DFT results

silicon vacancy close to the interface between a SiO<sub>2</sub> overlayer and 4H-SiC(11-20), 5.3 Å into the 4H-SiC from interface 1, at a site bonded to 4 C / HSE06 (remark: one site in one model; this method missed its lab check) / U_eff (q = -2) 0.35 eV / U_eff (q = -3) 0.54 eV
vacant As site near the interface of Al<sub>2</sub>O<sub>3</sub> with As-terminated In<sub>0.5</sub>Ga<sub>0.5</sub>As(001), 6.8 Å into the In0.5Ga0.5As from interface 1, the upper As-terminated (001) face of In0.5Ga0.5As against Al2O3, at a site bonded to 2 Ga + 2 In / HISS (remark: one site in one model; the same calculation in HSE06 missed its lab check) / U_eff (q = +2) -0.58 eV / U_eff (q = +1) 1.36 eV / U_eff (q = 0) -0.01 eV
near-interface V_Ga at HfO<sub>2</sub>/GaN(0001), 6.1 Å into the GaN from interface 1, the Ga face, (0001), of GaN against HfO2, at a site bonded to 4 N / HSE06 (remark: one site in one model; not converged with the cell's size; this method missed its lab check) / U_eff (q = -2) -0.02 eV
interstitial Ga atom in the vicinity of the a-Al<sub>2</sub>O<sub>3</sub>/a-InGa<sub>3</sub>Zn<sub>2</sub>O<sub>8</sub> interface, 6.8 Å into the amorphous InGa3Zn2O8 from interface 1, bonded to 4 O at charge +3, bonded to 1 In + 3 O at charge +1 / r2SCAN (remark: one site in one model; includes a wider rearrangement of the stack; not converged with the cell's size; the same calculation in HSE06 missed its lab check) / U_eff (q = +2) -2.18 eV
interstitial Si near the interface of SiO2 on Si(001) (model 3), 1.0 Å into the amorphous SiO2 from interface 1, bonded to 3 O at charge +2, bonded to 1 H + 3 Si at charge 0 / HISS (remark: one site in one model; includes a wider rearrangement of the stack; the defect moves or rebonds away from this site; the same calculation in HSE06 missed its lab check) / U_eff (q = +1) -0.95 eV
interstitial Si atom in the vicinity of the SiO<sub>2</sub>/Si<sub>3</sub>N<sub>4</sub> interface, 6.6 Å into the amorphous Si3N4 from interface 2, bonded to 4 N at charge +4, bonded to 1 H + 2 N + 1 Si at charge -2 / HSE06 (remark: one site in one model; includes a wider rearrangement of the stack; the defect moves or rebonds away from this site; not converged with the cell's size; its depth differs with its charge; this method missed its lab check) / U_eff (q = -1) -0.53 eV